Calculated properties

| Formula | Case | Theory | Remark | Result |
|---|---|---|---|---|
| Ge dangling bond (backed by two Si and one Ge) with added OH near the interface of SiO2 on relaxed Si0.25Ge0.75(001) | located in Si₀.₂₅Ge₀.₇₅, interface 1 at a distance of 0.9 Å | HSE06 | one site in one model; the site was built around H, so may be tight; a lower structure may be missing; the passivant also bonds to other atoms; its rebonding leaves an atom further out short of a bond; not checked against measurements | OH-radical binding energy (bound if >0), q = +1 before and after binding 3.61 eV |
| N vacancy with added OH near the interface of Si3N4 on the polar faces of GaN | 1.4 Å deep in GaN, interface 1, Ga-face (0001) GaN/Si₃N₄ | HSE06 | one site in one model; the passivant doesn't stay bonded at the defect; not checked against measurements | OH-radical binding energy (bound if >0), q = 0 before and after binding 5.27 eV |
| As dangling bond (backed by two Ga and one Al) with added OH near the interface of Al2O3 on As-terminated GaAs(001) | 1.0 Å inside GaAs from interface 2, where its bottom As-terminated (001) surface meets Al₂O₃ | HSE06 | one site in one model; the site was built around H, so may be tight; a lower structure may be missing; the passivant also bonds to other atoms; not checked against measurements | OH dissociation energy to the free OH radical, Fermi level at the valence-band edge of GaAs 2.34 eV; Eb relative to an isolated OH radical (positive if bound), EF at midgap of GaAs 2.96 eV; OH removal energy to a free OH radical with EF at the GaAs conduction-band minimum 3.26 eV |
| Si dangling bond (backed by three C) with added OH near the interface of Al2O3 on 4H-SiC(0001) | in the 4H-SiC, 0.9 Å away from interface 1 with Al₂O₃, Si face (0001) | HSE06 | one site in one model; the site was built around H, so may be tight; a lower structure may be missing; the passivant also bonds to other atoms; its depth differs with its charge; not checked against measurements | OH-radical binding energy (bound if >0), q = 0 before and after binding 4.95 eV; binding energy (positive if bound) relative to a free OH radical (Fermi level at the VBM of 4H-SiC) 3.29 eV; binding energy (positive if bound) relative to a free OH radical (Fermi level at mid-gap of 4H-SiC) 4.86 eV; binding energy (positive if bound) relative to a free OH radical (Fermi level at the CBM of 4H-SiC) 4.34 eV |